orthorhombic ReVZr (Imma, orthorhombic)
functional: DFT-LDA
DOS within ~0.2 eV of E$_F$: 0.615 states/eV per atom

tantalum tungsten molybdenum phosphide (TaWMo₂P₄) (Pmm2), -0.8% equibiaxial strain in (001)
functional: DFT (PBE)
DOS within ~0.2 eV of E$_F$: 0.379 states/eV per atom
E$_{strained}$ − E$_{unstrained}$: 2.753 meV/atom
mean in-plane stress σ$_∥$ (positive = tensile): -3.619 GPa